Formula	Space group	System	Theory	E_surf [J m-2]
Y4IrIn(110) slab	F-43m	-	r²SCAN	1.20
Pm3CO2(100) slab	C2/c	-	r²SCAN	1.34
BaGa12O19	P63/mmc	(10-10) surface	r2SCAN+rVV10	1.92
MoNi8(411) slab	I4/mmm	-	r²SCAN	2.54